Computed values

Within PET-OMat-S (machine-learned potential), Ga1 La1 O4 Sr1 (I4mm, No. 107) is found to have a V/N of 13.7 A^3/atom.